First-principles data

| Formula | Theory | Remark | Result |
|---|---|---|---|
| one H2 molecule on free-standing graphene with a single-ring six-atom vacancy cluster edged by 6 C-H groups (one H per rim carbon) | r2SCAN+rVV10 | r2SCAN+rVV10 missed its lab check on the few such cases measured | relative energy of the membrane-crossing TS (free gas + sheet = 0) 0.56 eV; E_ads (physisorption, negative = bound) -0.074 eV; activation barrier Ea for the physisorbed species to penetrate the sheet 0.64 eV |
| one HF molecule on free-standing monolayer h-BN with a six-atom hole (one ring) whose 6 rim atoms each carry one H | HSE06-D3(BJ) on r2SCAN+rVV10 geometries | r2SCAN+rVV10 missed its lab check on the few such cases measured; partly strain, at r2SCAN+rVV10's lattice constant | relative energy of the membrane-crossing TS (free gas + sheet = 0) 0.66 eV; activation barrier Ea for the physisorbed species to penetrate the sheet 0.91 eV |